First-principles data

1. Cu2HgSiS4 (I-42m): r²SCAN+rVV10 total magnetic moment per atom 0.00 Bohr magnetons per atom
2. tetragonal LaMg4Cu2 (P4_2/mnm): r2SCAN meta-GGA total magnetic moment per atom 0.00 Bohr magnetons per atom
3. orthorhombic LiTaO3 (Pnma): r2SCAN meta-GGA total magnetic moment per atom 0.00 Bohr magnetons per atom
4. monoclinic PdSiSe3 (C2/m): r²SCAN+rVV10 total magnetic moment per atom 0.00 Bohr magnetons per atom